Computed values

According to transition-state theory on r2SCAN+rVV10, the reaction Rh(acac)3 → Rh(acac)2* + acac* (Rh(acac)3 = tris(acetylacetonato)rhodium) on TiN(100) (clean surface) (1.78 nm² cell, gas at 10 Pa) (remark: this method missed its lab check on sticking probabilities; a higher saddle may lie on the way) has a log10 of the reverse rate constant in s⁻¹ (250 °C) of 10.5.